- SiOCH model surface of methylated a-SiO2 (2.8 Si-CH3/nm², 1.4 OH/nm²), reaction O-H* + IMe → O* and (IMe·H)* (IMe = 1,3-dimethylimidazol-2-ylidene), cell footprint 1.45 nm², gas pressure set to 10 Pa: transition-state theory on rev-vdW-DF2//r2SCAN+rVV10 (remark: this method missed its lab check on sticking probabilities; one patch of a glass that a learned potential made; the product can fall back, so it assumes a further step that takes 1 s; the slab may have a lower form) log10 of the net rate per site in s⁻¹ at 150 °C, for this reaction in the absence of competing ones 1.3, log10 of the net rate per site in s⁻¹ at 250 °C, for this reaction in the absence of competing ones -1.2, log10 of the net rate per site in s⁻¹ at 350 °C, for this reaction in the absence of competing ones -3.2, log10 of the net rate per site in s⁻¹ at 450 °C, for this reaction in the absence of competing ones -4.7